Simulation summary

the reactant complex of the gas-phase ligand exchange WH3(O)Cl + BH3 → WH4(O) + BH2Cl, singlet
functional: ωB97X-V
total Hirshfeld charge on the first reactant's atoms: 0.07 e